Simulation summary

When Bi1 La4 Sb1 Se2 (P2/m, no. 10) is calculated with SevenNet-l3i5 (machine-learned potential) (remark: without LO-TO splitting), the ω_max(Γ) is 145 cm-1.
We ran PET-OMat-S (machine-learned potential) on K4 Ni1 O4 (C2/m, no. 12) (remark: without LO-TO splitting) and found that its ω_max(Γ) is 584 cm-1.
We ran MACE-MPA-0 (machine-learned potential) on Mg1 Sc1 Zr1 (I4mm, no. 107) (remark: without LO-TO splitting) and found that its ω_max(Γ) is 216 cm-1.
We ran r2SCAN on MnFe3Ni8 (Fmmm) (remark: without LO-TO splitting) and found that its ω_max(Γ) is 334 cm-1.
We ran HSE06 on Mo4Al (I4/m) (remark: without LO-TO splitting) and found that its ω_max(Γ) is 329 cm-1.
We ran rVV10 on Cl1 Co1 Te1 (C2/m, no. 12) (remark: without LO-TO splitting) and found that its ω_max(Γ) is 261 cm-1.
We ran PBEsol on Au1 F6 K1 Na1 Rb1 (F-43m, no. 216) (remark: without LO-TO splitting) and found that its ω_max(Γ) is 492 cm-1.
We ran HSE06 on Fe1 Ga3 Rh2 (P4/mmm, no. 123) (remark: without LO-TO splitting) and found that its ω_max(Γ) is 280 cm-1.